| compound | system | method | remark | result |
|---|---|---|---|---|
| SOCl2 adsorbed on the clean NiAl(110) surface | coverage 1.08 per nm², intact | r²SCAN+rVV10 | at best metastable, as a reacted form is lower in r2SCAN+rVV10 | adsorbate net charge from Bader analysis -0.15 e; ΔWF on adsorption 0.30 eV |
| CHNC(CH3)NC adsorbed on the Al/Co termination of CoAl(110) | - | rev-vdW-DF2 | - | q_ads (Bader) -1.26 e; ΔΦ (after minus before adsorption) at one adsorbate per 0.91 nm² -0.82 eV; highest unscaled harmonic adsorbate frequency ω_max 3065 1/cm |
| SiFCH3 adspecies on the Si termination of CoSi2(111) | - | rev-vdW-DF2 | - | q_ads (Bader) 0.20 e; ΔΦ (after minus before adsorption) at one adsorbate per 1.12 nm² -0.26 eV; highest unscaled harmonic adsorbate frequency ω_max 3037 1/cm |
| Y(MeCp)3 adsorbed on α-cristobalite SiO2(101) with 4.9 single silanols per nm² | coverage 0.61 per nm², intact | r²SCAN+rVV10 | - | adsorbate net charge from Bader analysis 0.05 e; adsorption-induced vacuum level shift -0.18 eV |
| EtNH2 adsorbed on hydroxylated anatase TiO2(001), with 4.7 terminal OH per nm² | coverage 0.78 per nm², intact | r²SCAN+rVV10 | the real surface's reconstruction is left out; at best metastable, as a reacted form is lower in r2SCAN+rVV10 | adsorbate net charge from Bader analysis 0.15 e; adsorption-induced vacuum level shift -0.61 eV |
| CHCHCHCCH adsorbed on Si-terminated MnP-type RhSi(011) (axes b < a < c) | - | rev-vdW-DF2 | - | q_ads (Bader) -2.14 e; ΔΦ (after minus before adsorption) at one adsorbate per 1.58 nm² -0.20 eV; highest unscaled harmonic adsorbate frequency ω_max 3021 1/cm |
| nitrogen adatom on NH-precovered iridium (111) (7.8 × 10¹⁴ NH per cm²) | 1.03 nm² cell | rev-vdW-DF2 | - | q_ads (Bader) -0.76 e; adsorption-induced work function shift Δφ 0.17 eV; highest unscaled harmonic adsorbate frequency ω_max 605 1/cm |
| HI on H-terminated Si(111), all top-layer Si dangling bonds capped by H | coverage 0.87 per nm², intact | r²SCAN+rVV10 | - | adsorbate net charge from Bader analysis -0.01 e; adsorption-induced vacuum level shift 0.15 eV |
| CH3CHCH2 adsorbed on Rh(111) precovered with 9.9 CO per nm² | 1.01 nm² cell | rev-vdW-DF2 | - | q_ads (Bader) 0.26 e; adsorption-induced work function shift Δφ -0.40 eV; highest unscaled harmonic adsorbate frequency ω_max 3207 1/cm |
| aniline adsorbed on a free monolayer of WS2 | coverage 0.72 per nm², intact | r²SCAN+rVV10 | - | adsorbate net charge from Bader analysis 0.05 e; adsorption-induced vacuum level shift 0.04 eV |
| AlMe2Cl adsorbed on bare α-Al2O3(0001) | coverage 0.73 per nm², intact | r²SCAN+rVV10 | - | adsorbate net charge from Bader analysis 0.08 e; adsorption-induced vacuum level shift -0.15 eV |
| OH adsorbed on GaN(0001) with NH2 on 3/4 of the top Ga atoms and NH3 on the remaining 1/4 | coverage 0.95 per nm², intact | r²SCAN+rVV10 | the slab has an unscreened polarization field; at best metastable, as a reacted form is lower in r2SCAN+rVV10 | adsorbate net charge from Bader analysis -0.36 e; adsorption-induced vacuum level shift 0.22 eV; absolute Hirshfeld spin moment of the adsorbate 0.58 μB |
| AlH3I adspecies on the Al termination of Al3Ti(110) | - | rev-vdW-DF2 | some starts fell apart, so it may be short-lived | q_ads (Bader) -1.77 e; ΔΦ (after minus before adsorption) at one adsorbate per 1.4 nm² 0.19 eV; highest unscaled harmonic adsorbate frequency ω_max 1298 1/cm |
| Mo(CO)6/Mo(110), clean surface | coverage 0.89 per nm², intact | r²SCAN+rVV10 | partly dissociated, with a bond stretched by over 18% | adsorbate net charge from Bader analysis -3.18 e; ΔWF on adsorption 0.32 eV |
| NiCp2 adsorbed on bare TiN(100) | coverage 0.86 per nm², intact | r²SCAN+rVV10 | at best metastable, as a reacted form is lower in r2SCAN+rVV10 | adsorbate net charge from Bader analysis -0.15 e; ΔWF on adsorption 0.07 eV; absolute Hirshfeld spin moment of the adsorbate 1.66 μB |
| Al(acac) adsorbed on Ru(10-15) | acac: acetylacetonate | rev-vdW-DF2 | - | q_ads (Bader) 0.50 e; ΔΦ (after minus before adsorption) at one adsorbate per 1.35 nm² -0.54 eV; highest unscaled harmonic adsorbate frequency ω_max 3068 1/cm |